Calculated properties

Compound & Symmetry & Case & Functional & Principal component of A(¹⁴N) with the smallest absolute value [MHz] & ¹⁴N principal hyperfine coupling constant (middle by magnitude) [MHz] & Largest-magnitude principal value of the ¹⁴N hyperfine tensor [MHz] & Core-polarization contribution to the ¹⁴N isotropic hyperfine coupling constant [MHz] \\
\hline
cubic B1 N1 & F-43m, no. 216 & C_N–V_B, charge -1, spin 1/2, about Cs symmetry, nucleus: N with 3 B at 1.50 to 1.52 Å, with the most spin, mean of 2 alike & HSE06 & 22.6 & 23.0 & 94.0 & -23.4 \\